Computed values

[optB88-vdW//rev-vdW-DF2] surface reaction CH₃C(O)₂CHC(CH₃)O(ads) → acac(ads) + O(ads) on Rh(211), acac: acetylacetonate (remark: the same calculation in rev-vdW-DF2 missed its lab check): forward activation barrier from the adsorbed reactant = 0.35 eV